When thoreaulite (SnTa2O6) is calculated with r²SCAN, the high-frequency dielectric constant ε∞ (r2SCAN) is 5.58.

We ran r²SCAN on Sb4Se3S3 (space group Pmc2_1, No. 26) and found that its high-frequency dielectric constant ε∞ (r2SCAN) is 13.53.

We ran r²SCAN on grumiplucite (Bi2HgS4) (space group C2/m) and found that its high-frequency dielectric constant ε∞ (r2SCAN) is 10.00.

When magnesite (MgCO3) is calculated with r²SCAN, the high-frequency dielectric constant ε∞ (r2SCAN) is 2.67.

When Zn2HfO4 (space group C2/m, No. 12) is calculated with r²SCAN, the high-frequency dielectric constant ε∞ (r2SCAN) is 3.90.

We ran r²SCAN on CuZn3InS5 (space group P1, No. 1) and found that its high-frequency dielectric constant ε∞ (r2SCAN) is 6.23.

When Al2Ge2O7 (space group C2/c, No. 15) is calculated with r²SCAN, the high-frequency dielectric constant ε∞ (r2SCAN) is 2.96.

We ran r²SCAN on Sr6CdZr(BO3)6 (space group R-3, No. 148) and found that its high-frequency dielectric constant ε∞ (r2SCAN) is 3.14.

We ran r²SCAN on Mg4ZnSe5 (space group Cmc2_1, No. 36) and found that its high-frequency dielectric constant ε∞ (r2SCAN) is 4.58.

We ran r²SCAN on MgZn4O5 (space group Cmc2_1, No. 36) and found that its high-frequency dielectric constant ε∞ (r2SCAN) is 3.90.

When Mg2CdZnSe4 (space group Pmn21) is calculated with r²SCAN, the high-frequency dielectric constant ε∞ (r2SCAN) is 5.16.

We ran r²SCAN on ZnSbO3 (space group R3, No. 146) and found that its high-frequency dielectric constant ε∞ (r2SCAN) is 5.29.